First-principles data

CaPdH₄ (space group Immm, #71); TPSS; computed bandgap energy 0.82 eV
CsMgAgSe₂ (space group Cmme, #67), keeping the CsMgAgS₂ lattice; HSEsol; computed bandgap energy 2.90 eV
Mo₆AlSi (space group Pm3̄, #200); rev-vdW-DF2; computed bandgap energy 0.00 eV
Ti₂TaNbC₄ (space group P4mm, #99); HISS; computed bandgap energy 0.00 eV
SrIr₂Ge₂ (space group I4/mmm, #139); r2SCAN; computed bandgap energy 0.00 eV
Pt₂Cu₅Ni (space group I4/mmm, #139), (100) in-plane biaxial strain of -2%; HSEsol; computed bandgap energy 0.00 eV
Mg₃Y₂La (space group P4/mmm, #123), keeping the Mg₃Y₂Sc lattice; PBEsol; computed bandgap energy 0.00 eV
Sn₅S₃Te₂ (space group C2/m, #12); r2SCAN; computed bandgap energy 0.00 eV
Sc₂CaSnO₆ (space group R3, #146); HSE06; computed bandgap energy 5.34 eV
Ga4NAs2Sb (space group I-42m), at 0.5 GPa; N12-SX; computed bandgap energy 1.18 eV
TlAlS₂ (space group I4̄m2, #119), keeping the KAlS₂ lattice; rSCAN; computed bandgap energy 1.91 eV
YSc5AlN7 (space group R3m), -1% uniaxial strain along [1-100]; HSE06; computed bandgap energy 0.98 eV
Lu₃Ag₂Al (space group P3̄m1, #164), keeping the Y₃Ag₂Al lattice; PBEsol; computed bandgap energy 0.00 eV
ZrCu₆Al (space group P4/mmm, #123), keeping the ZrNi₆Al lattice; rMS-RPBEl; computed bandgap energy 0.00 eV
ScTiIrGa (space group P4mm, #99); HSE12; computed bandgap energy 0.00 eV
V₃Mo₂Rh (space group P4/mmm, #123); rev-vdW-DF2; computed bandgap energy 0.00 eV
Cu₂NiSiS₄ (space group I4̄2m, #121); PBEsol (remark: not the ground state); computed bandgap energy 0.00 eV
Ag₂CuAl₆ (space group P3̄m1, #164); r2SCAN; computed bandgap energy 0.00 eV
chalcopyrite CuBSe₂, -1.5% [110] uniaxial strain; HSE06; computed bandgap energy 2.48 eV
SrIrAl₄Si₂ (space group P4/mmm, #123); PBEsol; computed bandgap energy 0.00 eV
LiAg₂Ga₃O₆ (space group C2/m, #12); HSE06; computed bandgap energy 2.54 eV
YBS₃ (space group C2/m, #12), (001) in-plane biaxial strain of +2.25%; LDA; computed bandgap energy 1.24 eV
Pb₃SnS₄ (space group P4/mmm, #123); HISS; computed bandgap energy 0.36 eV
NaAuBaTeSe (space group P2, #3), -0.8% [010] uniaxial strain; M05-2X; computed bandgap energy 5.00 eV
scheelite-type HfSiO₄ (space group I4₁/a, #88), (110) in-plane biaxial strain of +2.4%; OFR2; computed bandgap energy 4.83 eV; vs experiment: unstrained HfSiO4 (amorphous): band gap = 6.0 eV
LaNi₃Ag₂ (space group Cmmm, #65), keeping the LaNi₃Cu₂ lattice; LDA; computed bandgap energy 0.00 eV
W₅Mo₃ (space group P4̄m2, #115); HSE06; computed bandgap energy 0.00 eV
BeCd₂O₃ (space group Imm2, #44), (001) in-plane biaxial strain of -2.4%; DD-RSH-CAM; computed bandgap energy 2.91 eV
ferroelectric LiNbO3 (space group R3c); HSE06; computed bandgap energy 5.13 eV; vs experiment: optical gap = 3.8 eV (single crystal, onset of fundamental absorption, approximate)
Au₂SnGeAs₂ (space group P1, #1); TASK; computed bandgap energy 0.20 eV
Ta₅Cr (space group C2/m, #12); HSE06; computed bandgap energy 0.00 eV
Sn₂SSe₃ (space group Pm, #6); rev-vdW-DF2; computed bandgap energy 0.66 eV